Compound, Space group, Method, Remark, Result
hexagonal ordered K0.5Na0.5S, P-62m, r²SCAN+rVV10, -, first-neighbor distance r(S–S) 2.12 angstrom; minimum Na–S interatomic distance 2.94 angstrom; minimum K–S interatomic distance 3.08 angstrom
La2Au2Zn, P4/mbm, r2SCAN meta-GGA, -, reflectance dip wavelength 440 nm; reflectance at the dip minimum 37 %
trigonal BaCrSbO6, P312, r²SCAN+U shifted to the HSE06 gap, -, calculated E_onset − Eg 0.08 eV; photon energy hν at the 10 per micron onset of direct absorption 3.27 eV; direct contribution to the absorption coefficient at 589 nm 0.00 per μm; ideal solar conversion efficiency of a 0.5 micron thick PV cell without phonon-assisted absorption 8.8 %
pseudocubic Si3P4, P-43m, r2SCAN meta-GGA, -, density-of-states mass of conduction electrons 0.96 mₑ; electron effective density of states (Nc) at room temperature 2.3e+19 per cm³; energy offset of the second conduction band from the first 0.00 eV; effective mass of a hole (m*h) 0.48 mₑ; mh* (DOS) 1.3 mₑ; effective valence band density of states (300 K) 3.8e+19 per cm³
rhombohedral ordered Mg0.5Zn0.5MnO3, R3, HSE06 hybrid DFT, -, calculated band gap 3.57 eV
monoclinic Li3PmSc2S6, C2/m, r2SCAN meta-GGA, 4f levels left out, calculated minimum direct band gap 2.47 eV
hexagonal Sc2Ir12Si7, P-6, r2SCAN meta-GGA, -, unscreened Drude plasma frequency ħω_p 1.97 eV; minimum unscreened plasma energy over polarizations 1.37 eV; lowest plasmon energy ħω_pl 23.19 eV; solar absorptance at zero transmittance 46 %; light transmittance τv of a 10 nm layer 19 %; hyperbolic bandwidth 0.00 eV
triclinic C20H28Cu3N4O16, P-1, r²SCAN+rVV10, -, minimum N–Cu interatomic distance 1.98 angstrom
Fr2RuCl6, Fm-3m, r²SCAN+rVV10, -, calculated minimum direct band gap 0.44 eV
Sr2Pd2Ge, Fdd2, r2SCAN meta-GGA, "metallic, and in good metals electrons carry most of the heat", bulk modulus divided by modulus of rigidity 2.36; longitudinal acoustic velocity 3.72 km s⁻¹; transverse elastic wave velocity vt 1.94 km s⁻¹; mean sound velocity vm 2.17 km s⁻¹; Debye characteristic temperature 224 K; minimum phonon thermal conductivity 0.51 W m-1 K-1
tetragonal ZrNb2Al4, I4/mmm, r2SCAN meta-GGA, -, Fermi-level density of states 0.20 per eV per atom
cubic TiNiZnAl, F-43m, r2SCAN meta-GGA, -, Ti 3d projected DOS at the Fermi level (states/eV per Ti atom) 0.90; Ni 3d projected DOS at the Fermi level (states/eV per Ni atom) 0.48; Zn 3d projected DOS at the Fermi level (states/eV per Zn atom) 0.009; Al 3p projected DOS at the Fermi level (states/eV per Al atom) 0.18
rhombohedral KYO2, R-3m, r²SCAN + SOC, -, spin splitting of the valence band 0.00 meV; k-linear spin-splitting coefficient of the valence band 0.00 eV Å; spin-orbit-induced spin splitting in the conduction band 0.00 meV; conduction-band spin-splitting coefficient α 0.00 eV Å
Rb2MnSc2S6, C2/m, r2SCAN meta-GGA, -, net magnetization 0.27 μB per atom
orthorhombic WIr3, Pmmn, r2SCAN meta-GGA, -, unscreened Drude plasma frequency ħω_p 4.40 eV; minimum unscreened plasma energy over polarizations 4.21 eV; solar absorptance at zero transmittance 39 %; light transmittance τv of a 10 nm layer 10 %; hyperbolic bandwidth 0.00 eV; mean imaginary part of the interband dielectric function from 800 to 2500 nm 38
trigonal Cs3V5O14, P31m, r2SCAN meta-GGA, -, energy above the convex hull 0.0 meV atom⁻¹; cohesive energy of the solid 5.52 eV/atom; mass density 3.80 g cm⁻³
LaRhIrGe2, P4/nmm, r2SCAN meta-GGA, -, shear modulus μ 50.4 GPa; modulus of elasticity 136 GPa; transverse contraction ratio 0.35; mass density 10.3 g cm⁻³; modulus of hydrostatic compression 151 GPa; universal anisotropy index A^U 0.14
tetragonal BaIr2In2, I4/mmm, r2SCAN meta-GGA, -, mean net atomic charge of Ba from Bader analysis 1.30 e; mean net atomic charge of Ir from Bader analysis -1.13 e; mean net atomic charge of In from Bader analysis 0.48 e
monoclinic InSn(BF4)F2, C2, r²SCAN+rVV10, -, minimum B–F interatomic distance 1.39 angstrom; minimum Sn–F interatomic distance 2.04 angstrom; minimum In–F interatomic distance 2.25 angstrom
rhombohedral Tl2ScInBr6, R-3, r²SCAN+rVV10, -, volume 33.7 Å^3/atom
tetragonal TaNi2B2, I4/mmm, r2SCAN meta-GGA, -, 5d orbital population per Ta atom (occupied states) 3.9; mean energy of the filled tantalum 5d states measured from the Fermi level -3.76 eV; 3d orbital population per Ni atom (occupied states) 8.7; mean energy of the filled nickel 3d states measured from the Fermi level -2.94 eV; 2p orbital population per B atom (occupied states) 2.8; mean energy of the filled boron 2p states measured from the Fermi level -4.81 eV
SrSiTeO6, P312, r2SCAN meta-GGA, -, "pressure coefficient of the band gap dE_g/dP 46.9 meV/GPa; calculated band gap volume deformation potential -5.27 eV; calculated direct band gap deformation potential ∂Eg,dir/∂ln V -5.75 eV; modulus of hydrostatic compression 112 GPa"
Ag2PbIrCl8, P2/m, r²SCAN+rVV10, -, average Bader volume per Ag atom 19.0 Å³; average Bader volume per Pb atom 23.7 Å³; average Bader volume per Ir atom 14.3 Å³; average Bader volume per Cl atom 26.6 Å³
InCrF3, P-1, r²SCAN+U+rVV10, -, mh* (2° from b) 0.58 mₑ; mh* at 16° from [10−1] 9.1 mₑ; hole effective mass at 24 degrees from the direction perpendicular to the bc plane 10 mₑ